At the PBE0-D3(BJ)/SMD//B3LYP-D4 level, the aqueous cleavage of the Si-O bond of Si(OH)3-OAl(OH)2(H2O) (a cluster model of a silicate of Al) by water (3 further explicit waters, in pure water, associative path) (remark: this method missed its lab check; includes the metal's uptake of water; the metal may hold too few waters; forms with a further bridge, which can be much lower, were left out) shows a Gibbs energy change ΔG for forming the prereaction complex from the separated reactants at 25 °C of -26.4 kJ mol⁻¹, a Gibbs free energy of the first transition state (Si-O bond formation and H transfer) relative to the separated reactants at 25 °C of 51.5 kJ mol⁻¹, a free-energy difference at 25 °C (first intermediate, an adduct, minus separated reactants) of 49.4 kJ mol⁻¹, a ΔG‡ of TS2 (2 H transfers) measured from the separated reactants at 25 °C of 57.4 kJ mol⁻¹, a G(INT2, adduct) − G(separated reactants) at 25 °C of 38.8 kJ mol⁻¹ and a Gibbs free energy change from the isolated reactants to transition state 3 (silicon–oxygen bond scission) at 25 °C of 43.6 kJ mol⁻¹.
At the ωB97M-V/SMD//B3LYP-D4 level, the silicon nitride wet-etch step in which water, aided by H3PO4, cleaves the Si-N bond of the model cluster Si(NHSiH3)(NH2)2-NH2 in aqueous solution (3 further explicit waters, etchant at 1 mol/L, associative path) (remark: this method missed its lab check) shows a Gibbs energy change ΔG for forming the prereaction complex from the separated reactants at 25 °C of -11.5 kJ mol⁻¹, a Gibbs free energy change at 25 °C from the separated reactants to transition state 1 (Si-O bond-forming step) of 10.2 kJ mol⁻¹, a free-energy difference at 25 °C (first intermediate, an adduct, minus separated reactants) of -13.4 kJ mol⁻¹, a G(INT2, adduct) − G(separated reactants) at 25 °C of -59.5 kJ mol⁻¹, a Gibbs free energy change from the isolated reactants to transition state 3 (silicon–nitrogen bond scission) at 25 °C of -32.6 kJ mol⁻¹ and a ΔG(separated reactants → product complex) at 25 °C of -66.9 kJ mol⁻¹.
According to LC-ωPBE-D3(BJ)/SMD//B3LYP-D4, the aqueous cleavage of the Si-O bond of Si(OH)2F-OSi(OH)3 (a cluster model of SiO2) by water (helped by acetic acid) (3 further explicit waters, etchant at 1 mol/L, associative path) (remark: this method missed its lab check) has a Gibbs energy change ΔG for forming the prereaction complex from the separated reactants at 25 °C of 0.6 kJ mol⁻¹, a Gibbs free energy change at 25 °C from the separated reactants to transition state 1 (Si-O bond-forming step) of 36.8 kJ mol⁻¹, a free-energy difference at 25 °C (first intermediate, an adduct, minus separated reactants) of 30.5 kJ mol⁻¹, a ΔG‡ of TS2 (2 H transfers) measured from the separated reactants at 25 °C of 51.4 kJ mol⁻¹, a G(INT2, adduct) − G(separated reactants) at 25 °C of 45.8 kJ mol⁻¹ and a Gibbs free energy change from the isolated reactants to transition state 3 (silicon–oxygen bond scission) at 25 °C of 52.3 kJ mol⁻¹.
According to DLPNO-CCSD(T)/CBS//B3LYP-D4 plus ωB97M-V/SMD solvation, the aqueous cleavage of the Si-O bond of SiH3-OH by HF with H3O⁺ (3 further explicit waters, etchant at 1 mol/L, its parts already together, associative path) (remark: this method missed its lab check) has a Gibbs energy change ΔG for forming the prereaction complex from the separated reactants at 25 °C of 20.7 kJ mol⁻¹, a Gibbs energy change at 25 °C on going from the separated reactants to transition state 1 (Si-F formation accompanied by 3 H transfers) of 51.7 kJ mol⁻¹, a ΔG(INT) vs. separated reactants (adduct, 25 °C) of 3.8 kJ mol⁻¹, a ΔG‡ of the second TS (Si–O scission with H transfer, 25 °C) measured from the separated reactants of 7.4 kJ mol⁻¹ and a ΔG(separated reactants → product complex) at 25 °C of -2.4 kJ mol⁻¹.
At the PBE0-D3(BJ)/SMD//B3LYP-D4 level, the aqueous reaction SiH(OH)2-NHSiH3 + OH⁻ (Si–N scission, SiN_x cluster model) (3 further explicit waters, etchant at 1 mol/L, associative path) (remark: this method missed its lab check) shows a Gibbs energy change ΔG for forming the prereaction complex from the separated reactants at 25 °C of -8.6 kJ mol⁻¹, a Gibbs energy change at 25 °C on going from the separated reactants to transition state 1 (Si-O formation accompanied by 2 H transfers) of 42.0 kJ mol⁻¹, a free-energy difference at 25 °C (first intermediate, an adduct, minus separated reactants) of 19.0 kJ mol⁻¹, a free energy of the hydrogen-transfer transition state TS2 with respect to the isolated reactants at 25 °C of 40.7 kJ mol⁻¹, a G(INT2, adduct) − G(separated reactants) at 25 °C of 36.1 kJ mol⁻¹ and a ΔG(separated reactants → product complex) at 25 °C of -40.5 kJ mol⁻¹.
At the ωB97M-V/SMD//B3LYP-D4 level, the Ga-Sb bond-breaking step in wet etching of GaSb (modeled by the GaCl2(H2O)-SbH2 cluster) by liquid water (3 further explicit waters, in pure water, hydrolysis) (remark: this method missed its lab check; includes the metal's uptake of water; the metal may hold too few waters) shows a Gibbs energy change ΔG for forming the prereaction complex from the separated reactants at 25 °C of -2.8 kJ mol⁻¹, a free energy ΔG at 25 °C of the first activated complex, for transfer of H, taking the separated reactants as zero of 93.3 kJ mol⁻¹, a Gibbs energy of the reaction intermediate referenced to the infinitely separated reactants (bond still intact, nothing newly coordinated to the metal except water, 25 °C) of 58.3 kJ mol⁻¹, a Gibbs free energy of TS2 (Ga–Sb bond cleavage) relative to the separated reactants at 25 °C of 68.2 kJ mol⁻¹ and a ΔG(separated reactants → product complex) at 25 °C of 11.9 kJ mol⁻¹.
According to ωB97M-V/SMD//B3LYP-D4, the splitting of the Si–Cl bond in SiH(SiH3)2–Cl (a cluster mimicking Si after halogen-based etching) by molecular water under aqueous conditions (3 further explicit waters, in pure water, associative path) (remark: this method missed its lab check) has a Gibbs energy change ΔG for forming the prereaction complex from the separated reactants at 25 °C of 20.3 kJ mol⁻¹, a ΔG(INT) vs. separated reactants (adduct, 25 °C) of 17.5 kJ mol⁻¹, a ΔG‡ of the second TS (Si–Cl scission with H transfer, 25 °C) measured from the separated reactants of 22.4 kJ mol⁻¹ and a ΔG(separated reactants → product complex) at 25 °C of 10.1 kJ mol⁻¹.
According to ωB97M-V/C-PCM//B3LYP-D4, the cleavage of the Si–Si bond in the Si cluster model SiH2(OH)-Si(OH)3 by aqueous HF2⁻ (3 further explicit waters, etchant at 1 mol/L, associative path) (remark: this method missed its lab check) has a Gibbs energy change ΔG for forming the prereaction complex from the separated reactants at 25 °C of -0.3 kJ mol⁻¹, a Gibbs free energy of the first transition state (Si-F bond formation and H transfer) relative to the separated reactants at 25 °C of 54.7 kJ mol⁻¹, a free-energy difference at 25 °C (first intermediate, an adduct, minus separated reactants) of -0.4 kJ mol⁻¹, a G_rel(TS2) at 25 °C (Si–F bond making, isolated reactants = 0) of 73.0 kJ mol⁻¹, a G(INT2, adduct) − G(separated reactants) at 25 °C of 37.9 kJ mol⁻¹ and a Gibbs energy of the third transition state relative to the separated reactants (Si-Si breaks, 25 °C) of 72.0 kJ/mol.
At the r2SCAN-D4/SMD//B3LYP-D4 level, Si–C scission (cluster: SiF3-CH3, model for: low-k OSG, etchant: aq. HF2⁻) (no further explicit waters, etchant at 1 mol/L, associative path) (remark: this method missed its lab check; with so few waters the separated reactants lie too high, so the etchant seems too reactive) shows a Gibbs energy change ΔG for forming the prereaction complex from the separated reactants at 25 °C of 25.2 kJ mol⁻¹, a ΔG(INT) vs. separated reactants (adduct, 25 °C) of -8.0 kJ mol⁻¹, a Gibbs energy of the second transition state relative to the separated reactants (Si-F forms, Si-C breaks and H transfer, 25 °C) of 90.2 kJ/mol and a ΔG(separated reactants → product complex) at 25 °C of -135.2 kJ mol⁻¹.
According to r2SCAN-D4/SMD//B3LYP-D4, aqueous Si-O scission with F⁻ as the etching species (Si(OH)F2-OSiH3 cluster for SiO2) (3 further explicit waters, etchant at 1 mol/L, associative path) (remark: this method missed its lab check) has a Gibbs energy change ΔG for forming the prereaction complex from the separated reactants at 25 °C of 3.0 kJ mol⁻¹, a free-energy difference at 25 °C (first intermediate, an adduct, minus separated reactants) of -17.4 kJ mol⁻¹, a G_rel(TS2) at 25 °C (Si–O bond making, isolated reactants = 0) of 10.3 kJ mol⁻¹, a G(INT2, adduct) − G(separated reactants) at 25 °C of 9.0 kJ mol⁻¹, a relative free energy of TS3 (2 H transfers, 25 °C, isolated reactants = 0) of 40.5 kJ mol⁻¹ and a ΔG(separated reactants → adduct IM3) at 25 °C of 30.3 kJ mol⁻¹.
At the ωB97M-V/C-PCM//B3LYP-D4 level, the wet-etch step in which H2SO4 in water breaks the Si-O bond of the SiO2 cluster model Si(OH)3-OSiH3 (3 further explicit waters, etchant at 1 mol/L, its parts already together, associative path) (remark: this method missed its lab check) shows a Gibbs energy change ΔG for forming the prereaction complex from the separated reactants at 25 °C of 7.5 kJ mol⁻¹, a ΔG(INT) vs. separated reactants (adduct, 25 °C) of 61.5 kJ mol⁻¹, a Gibbs free energy of TS2 (Si–O bond cleavage) relative to the separated reactants at 25 °C of 65.0 kJ mol⁻¹ and a ΔG(separated reactants → product complex) at 25 °C of 32.5 kJ mol⁻¹.
According to LC-ωPBE-D3(BJ)/SMD//B3LYP-D4, Si-H cleavage by OH⁻(aq) in SiH(SiH3)2-H (cluster model for Si) (6 further explicit waters, etchant at 1 mol/L, associative path) (remark: this method missed its lab check) has a Gibbs energy change ΔG for forming the prereaction complex from the separated reactants at 25 °C of 24.1 kJ mol⁻¹, a Gibbs free energy change at 25 °C from the separated reactants to transition state 1 (Si-O bond-forming step) of 53.1 kJ mol⁻¹, a ΔG(INT) vs. separated reactants (adduct, 25 °C) of 42.8 kJ mol⁻¹, a ΔG(TS2, Si–H cleavage + H transfer) vs. separated reactants at 25 °C of 68.9 kJ mol⁻¹ and a ΔG(separated reactants → product complex) at 25 °C of -50.5 kJ mol⁻¹.